{"formula": "cubic perovskite NbBaO3", "sg": "#221", "case": "Ge atom occupying a Nb lattice site (Ge_Nb), 1 in 8", "xc": "MS-PBEl", "remark": "doubtful: it includes the strain energy of another functional's geometry", "substitution energy [eV]": 4.2}
{"formula": "strontium bismuth oxide Sr5Bi2O2", "sg": "#123", "case": "Na atom occupying a Sr lattice site (Na_Sr) (14-fold site), 1 in 20", "xc": "r2SCAN", "substitution energy [eV]": 2.2}
{"formula": "Ni-In compound Ni2In3", "sg": "#164", "case": "Cd atom occupying a Ni lattice site (Cd_Ni), 1 in 12", "xc": "SOGGA", "substitution energy [eV]": 1.2}
{"formula": "Y5ScSb6", "sg": "C2/m", "case": "Ge substituting for Sb (site 2 of 2), 1 in 18", "xc": "r2SCAN", "substitution energy [eV]": 1.2}
{"formula": "fluorite-type platinum dialuminide", "case": "Ga atom occupying a Pt lattice site (Ga_Pt), 1 in 16", "xc": "r2SCAN", "remark": "doubtful", "substitution energy [eV]": 2.2}
{"formula": "tungsten aluminum oxide WAlO4", "sg": "#12", "case": "Se atom occupying an O lattice site (Se_O) (site 3 of 3), 1 in 24", "xc": "HSE06", "substitution energy [eV]": 7.8}
{"formula": "NbCo3Al2", "sg": "P4/mmm", "case": "Cd substituting for Al, 1 in 8", "xc": "AM05", "remark": "doubtful: it includes the strain energy of another functional's geometry", "substitution energy [eV]": 2.7}
{"formula": "magnesium heptaboride (MgB7)", "sg": "#12", "case": "Be atom occupying a Mg lattice site (Be_Mg) (2-fold site), 1 in 8", "xc": "SCAN+rVV10", "remark": "doubtful: it includes the strain energy of another functional's geometry", "substitution energy [eV]": 1.5}
{"formula": "strontium carbonate (SrCO3)", "sg": "#44", "case": "Si atom occupying a C lattice site (Si_C), 1 in 8", "xc": "r2SCAN", "substitution energy [eV]": -1.6}
{"formula": "Ta-Ir compound TaIr", "sg": "#51", "case": "Au atom occupying an Ir lattice site (Au_Ir) (site 1 of 2), 1 in 12", "xc": "PET-OMat-S (machine-learned potential)", "substitution energy [eV]": 1.2}
{"formula": "Ag2SiS3", "sg": "#14", "case": "Sb atom occupying a S lattice site (Sb_S) (site 3 of 3), 1 in 12", "xc": "PBEsol", "substitution energy [eV]": 1.9}
{"formula": "Ga4As3Bi", "sg": "C2", "case": "In substituting for Ga (next to 2 As and 2 Bi), 1 in 24", "xc": "PBEsol", "substitution energy [eV]": 0.5}
{"formula": "bismuth aluminum oxide Bi2Al4O9", "sg": "#55", "case": "Zr atom occupying a Bi lattice site (Zr_Bi), 1 in 4", "xc": "HSE06", "remark": "doubtful: it includes the strain energy of another functional's geometry", "substitution energy [eV]": -3.4}
{"formula": "Sc2RhGa8", "sg": "Cmmm", "case": "Y substituting for Sc, 1 in 6", "xc": "r2SCAN+SOC", "remark": "doubtful: it includes the strain energy of another functional's geometry", "substitution energy [eV]": -0.1}
{"formula": "In3N2P", "sg": "Cmc21", "case": "Ga substituting for In (site 3 of 3), 1 in 12", "xc": "r2SCAN", "substitution energy [eV]": -0.3}
{"formula": "ζ′-Au5Sn", "case": "Re substituting for Sn, 1 in 4", "xc": "AM05", "remark": "doubtful", "substitution energy [eV]": 3.0}